| formula | symmetry | system | theory | remark | net spin moment [μB per atom] |
|---|---|---|---|---|---|
| hexagonal Sc$_{3}$MnAl$_{3}$Si$_{2}$ | P$\bar{6}$2m | (10$\bar{1}$0) surface plane, 5.7 Å thin film | PBEsol | not the ground state | 0.16 |
| hexagonal FeCo$_{4}$Pt | P6/mmm | - | BEEF-vdW | - | 1.62 |
| RuCoCuAl | F-43m | (110) surface, 8.2 Å film | PBEsol | - | 0.50 |
| orthorhombic Sc$_{3}$Mn$_{2}$PdGe$_{3}$ | Amm2 | (010) surface plane, 5.6 Å thin film | HSE06 | not the ground state | 1.04 |
| tetragonal Rb$_{2}$NiBr$_{5}$ | I4mm | (100) surface plane, 14.9 Å thin film | r2SCAN+rVV10 | - | 0.12 |
| NiC2N2Se2 | C2/m | - | r2SCAN+rVV10 | - | 0.29 |
| MnFeAl2 | I-4m2 | (100) surface, 5.4 Å film | r²SCAN | - | 1.43 |
| orthorhombic Co$_{2}$PtNi$_{4}$ | Imm2 | (100) surface plane, 3.8 Å thin film | PBEsol | - | 1.05 |
| tetragonal SrCo$_{2}$Ga$_{2}$ | P4/nmm | (100) surface plane, 6.2 Å thin film | optB88-vdW | - | 0.16 |
| tetragonal Hf$_{2}$VPt | P4/mmm | (110) surface plane, 9.2 Å thin film | BLYP | - | 0.41 |
| cubic Cs$_{2}$NaTiBr$_{6}$ | Fm$\bar{3}$m | - | PBEsol | - | 0.10 |
| rhombohedral CoPt$_{2}$Ni | R$\bar{3}$m | (11$\bar{2}$0) surface plane, 8.0 Å thin film | vdW-DF-cx | - | 0.86 |
| tetragonal Hf$_{2}$CrN$_{3}$ | I4/mmm | (001) surface plane, 13.1 Å thin film | PBEsol | - | 0.42 |
| WTi3O8 | Immm | (010) surface, 9.8 Å film | PBEsol | - | 0.11 |
| NaMnCl3 | R-3 | (0001) surface, 12.3 Å film | HSE06 | - | 1.00 |
| monoclinic RbCrCl$_{3}$ | C2/c | (100) surface plane, 12.0 Å thin film | vdW-DF2 | not the ground state | 0.80 |